At the RPBE level, Ru at the (114)[1$\bar{1}$0] Σ9 STGB of bcc W (number of solute atoms per unit GB area = 1.17 nm⁻²) (remark: the same calculation in r2SCAN missed its lab check) shows a strongest-binding-site segregation energy, relative to the most stable site in bulk W (negative if bound) of -1.37 eV. At the r2SCAN with semicore states level, an O atom (bonded to 1 In and 2 Ga at 1.85 to 2.13 Å) in amorphous In-Ga-O with In:Ga = 1:2 (sample 6, generated by quenching, no defect introduced) (remark: such values missed their lab check; a learned potential made the glass) shows a C_Q (e²qQ/h) of ¹⁷O of 4.85 MHz.